DFT results

one additional N atom incorporated in an amorphous TiSi matrix, mean over cells, without zero-point energy by RPBE on rescaled r2SCAN geometries (remark: not checked against measurements; for H in metallic glasses such barriers are mostly above the measured ones; a learned potential made the glass) → activation energy of permeation (per atom, from N2 gas) 0.54 eV
4H-carborundum (space group P6₃mc, No. 186), Si-site Na (NaSi), 4H polytype, quasi-cubic (k) Si site, neutral, 3 unpaired electrons by DFT-PBEsol (remark: from a small supercell, whose images affect the defect strongly) → distance from Na to C (the 3 nearest C) 2.19 Å, stretching force constant between Na and C (the 3 nearest C) 5.2 eV/Å², distance from Na to C (the 4th nearest C) 2.23 Å, stretching force constant between Na and C (the 4th nearest C) 4.5 eV/Å²